Calculations on an In atom (bonded to 4 O and 1 H; to 4 O without the defect; 1.97 Å from the defect) at an O vacancy holding two H (charge 0; as two H on metals; the missing O was bonded to 2 In and 2 Ga; nearest metals Ga at 1.8 Å, In at 2.1 Å, Ga at 2.4 Å, In at 2.5 Å and In at 3.6 Å) in InGaZnO4 (amorphous, quench rate = 270 K/ps) with LAK on r2SCAN geometries (remark: such values missed their lab check, which had only other elements; a learned potential made the glass) yield a ¹¹⁵In NMR quadrupolar coupling parameter C_Q of -81 MHz.

With r²SCAN, we obtain for an In atom (bonded to 6 O; 3.34 Å from the defect) at interstitial H (charge -1; as a hydroxyl; nearest metals Ga at 2.4 Å, Ga at 2.5 Å, In at 2.7 Å, Ga at 2.8 Å and In at 3.0 Å) in In-Ga-O in the amorphous phase (In:Ga at. ratio 3:1) (remark: such values missed their lab check, which had only other elements; a learned potential made the glass; it may ionize in a larger cell; metals trap two of the electrons, and in HSE06 such forms are almost never as stable as charge +1; includes a lasting rearrangement of the glass) a ¹¹⁵In NMR quadrupolar coupling parameter C_Q of 251 MHz and an electric field gradient asymmetry parameter of 0.75.